Calculated properties

Zr$_3$FeZn$_2$ [P4/mmm, no. 123] / HSE06 / formation energy -0.2 eV/atom
TiMo2Sb [P42/mmc] / BEEF-vdW / formation energy -0.2 eV/atom
Cs$_3$La$_3$Te$_2$S$_4$ [P1, no. 1] / PBEsol / formation energy -1.7 eV/atom
TiS$_3$ [P2$_1$/m, no. 11] / HSE06+D3(BJ) / formation energy -1.3 eV/atom
Sn$_3$SSe$_5$ [R3, no. 146] / LDA (remark: doubtful: it includes the strain energy of another functional's geometry) / formation energy -0.3 eV/atom
NaIF6 [R-3] / vdW-DF-C09 / formation energy -2.2 eV/atom
ordered Ni$_5$Si$_{0.5}$Ge$_{0.5}$ [P-1, no. 2] / HSE06 (remark: doubtful) / formation energy -0.3 eV/atom
CaHAs [Pnma, no. 62] / PET-MAD-S 1.6 (machine-learned potential) / formation energy -0.8 eV/atom